Q: What does hybrid DFT (HSE06) give for the F-Ti pair (FO–TiHf) in polar orthorhombic HfO₂ (Pca2₁) (charge -1, spin 1, on the O site with 3 Hf at a mean 2.10 Å, about C1 symmetry, nucleus: Hf with 7 O at 2.06 to 2.29 Å, 3.48 Å from the atom with the most spin) (remark: hardly checked against measurements for such a metal; the electron may be partly the host's own; the isotropic part lacks core polarization)?
A: The ¹⁷⁷Hf Fermi contact hyperfine interaction is 2.73 MHz and the axial part (A∥ − A_iso)/2 of the ¹⁷⁷Hf hyperfine tensor is 0.12 MHz.